Formula	Case	Theory	Remark	Result
the gas-phase ion-pair formation e⁻ + CF3OCHF2 → CF3OCHF⁺ + F⁻ + e⁻	parent molecule: difluoromethyl trifluoromethyl ether	r2SCAN-D4//ωB97X-D3(BJ)	not checked against measurements	reaction threshold energy from thermochemistry at 0 K 9.76 eV
amorphous In-Ga-Zn-O (In:Ga:Zn = 3:1:1)	O atom (bonded to 2 In and 1 Ga at 1.84 to 2.15 Å) (the lower in coupling of 2 such), quenched sample no. 2, free of defects	DFT (r2SCAN)	such values missed their lab check; a learned potential made the glass	nuclear quadrupole coupling constant C_Q of ¹⁷O -3.51 MHz; quadrupolar asymmetry 0.64